Calculated properties

crystal; symmetry; system; measured; theory; remark; result
PbHgS2; P-4m2; -; -; GGA-PBE; -; theoretical smallest direct gap 1.003 eV
Sc2Ge2Te5; P-3m1; under biaxial strain of +0.8% in the (10-10) plane; -; HSE; -; theoretical band gap 1.03 eV
TlI; -; 2D sheet, +3% equibiaxial in-plane strain; -; rev-vdW-DF2; -; electron affinity 2.82 eV
HfTiSe4; P2_1/m; -; -; GGA-PBEsol; doubtful: the gap is so narrow that the bands may be inverted; mean electron mass 0.36 m_e
MnRu; Amm2; -; -; r²SCAN; -; density of states within about 0.4 eV of the Fermi level 1.027 states/eV per atom
B33 CuZr; -; under biaxial strain of -3% in the (100) plane; -; r²SCAN; -; "longest distance from Cu to its first shell of neighbours 3.382 Å; strain normal to the (100) plane 4.494 %"
SnSi2O6; C2; +2.4% equibiaxial strain in (100), other strain components zero; -; HSE06@PBE; -; theoretical smallest direct gap 5.375 eV
AuAg2Cu2In7; P2; under biaxial strain of -2% in the (001) plane; -; WC; -; density of states within about 0.4 eV of the Fermi level 0.348 states/eV per atom
Ga3AlP2Sb2; Amm2; -; -; GGA-PBEsol; doubtful: the gap is so narrow that the bands may be inverted; mean electron mass 0.06 m_e
LuYAl2O6; P4/mmm; at a pressure of 3 GPa; -; SevenNet-0 (machine-learned potential); -; volume 9.9 Å³/atom
CoNi3Ge2Si2; Pm; under biaxial strain of +1.5% in the (001) plane; -; PBE+rVV10L; -; density of states within about 0.2 eV of the Fermi level 0.291 states/eV per atom
hexagonal CdTe; -; Cmc2₁ starting structure; CdTe (F-43m): bulk modulus 42.9 GPa; GGA-PBE; -; bulk modulus 36 GPa